Formula  Space group  Case  Method  Result
MgZnGa4Te8  P-4  -  DFT-r2SCAN  bulk modulus B 32 GPa
Zr2BeB3  R-3  (22-43) surface  DFT-r2SCAN  surface energy per unit area 2.8 J/m^2
Ti₂VP₃O₁₄  R3̄  -  r2SCAN+U  cell volume per atom 14 Å^3/atom
La₄Co₃AlO₁₂  R3̄c  -  r2SCAN+U  net magnetic moment μ 0.0 μ_B/atom